DFT results

We ran vdW-DF-cx on Sr3TiAl2O9 in #164 ((0001) biaxial strain, ε_∥ = +1%, ε_⊥ = 0) and found that its density of states within about 0.4 eV of the Fermi level is 0.569 states/eV per atom.